Q: What does GGA-PBEsol give for ordered K0.5Na0.5NbO3 (space group R3m, #160)?
A: The theoretical band gap is 2.22 eV.

Task: estimate the r2SCAN+SOC result for ZrAu5P (space group P4/mmm).
Answer: theoretical band gap 0.00 eV

Task: estimate the AM05 result for ordered Ga0.6Al0.4As0.2Sb0.8 (space group Imm2, #44) (+0.75% strain applied along the [010] axis).
Answer: theoretical band gap 0.25 eV

Q: What does HISS give for Rh7Co (space group Fm-3m, #225) (remark: not the ground state)?
A: The theoretical band gap is 0.00 eV.

Q: What does r²SCAN give for CuAlS2 (space group P63/mmc, #194) (-1.2% strain applied along the [11-20] axis)?
A: The theoretical band gap is 1.68 eV.
Measurements on unstrained CuAlS2 (chalcopyrite) find a band gap of 3.5 eV (approximate).

Task: estimate the HSE06+D3(BJ) result for Ga5N4 (space group R-3m, #166).
Answer: theoretical band gap 0.00 eV

Task: estimate the HSE03+SOC result for TiTaNi2Al4 (space group Pmm2, #25) (uniaxially strained by -3% along [001], zero transverse strain).
Answer: theoretical band gap 0.00 eV

Task: estimate the HISS result for ordered GaP0.2As0.6Sb0.2 (space group R3m, #160).
Answer: theoretical band gap 0.95 eV

Task: estimate the HSE result for NiSnSeS2 (space group C2/m, #12).
Answer: theoretical band gap 2.00 eV

Task: estimate the HSE06+D3(BJ) result for HfSnPtSe6 (space group R3, #146).
Answer: theoretical band gap 1.10 eV

Q: What does HSEsol give for Ni2Si3 (space group P63/mmc, #194)?
A: The theoretical band gap is 0.00 eV.

Q: What does r2SCAN0 give for Zn6Te5S (space group Cm, #8)?
A: The theoretical band gap is 2.69 eV.

Q: What does WC give for NiAg3 (space group I4/mmm, #139)?
A: The theoretical band gap is 0.00 eV.

Q: What does PBE0 give for NaICl2 (space group C2/c, #15) ((001)-plane biaxial strain: +2%)?
A: The theoretical band gap is 3.39 eV.

Task: estimate the rVV10 result for ordered HfPtSe3.5Te0.5 (space group Pm, #6).
Answer: theoretical band gap 0.00 eV

Task: estimate the HSE result for Pt2Cu5Ni (space group I4/mmm, #139) ((100)-plane biaxial strain: -2%).
Answer: theoretical band gap 0.00 eV

Task: estimate the HSEsol result for ordered Ta0.25Nb0.75Mo (space group Pmm2, #25).
Answer: theoretical band gap 0.00 eV

Task: estimate the GGA-PBEsol result for Sc3TiGa2Co6 (space group Immm).
Answer: theoretical band gap 0.00 eV

Q: What does r2SCAN+SOC give for fluorite-type PtSn2 (space group Fm-3m)?
A: The theoretical band gap is 0.00 eV.

Q: What does HISS give for Ti2RhN (space group R-3m, #166)?
A: The theoretical band gap is 0.00 eV.

Q: What does r²SCAN give for Zn8SeTe7 (space group P3m1)?
A: The theoretical band gap is 1.21 eV.

Q: What does GW (G0W0@r2SCAN) give for wurtzite MgSe (space group P63mc, #186) ((0001)-plane biaxial strain: +2%)?
A: The theoretical band gap is 4.24 eV.
As measured, unstrained MgSe (zinc blende, F-43m) has a band gap of 4.05 eV (300 K).

Task: estimate the HSE result for RhLi2Ga (space group P4/mmm).
Answer: theoretical band gap 0.00 eV

Q: What does r2SCAN+rVV10 give for ScZrTaO6 (space group P42nm, #102) (+2.4% (001) biaxial strain, out-of-plane dimension fixed)?
A: The theoretical band gap is 3.69 eV.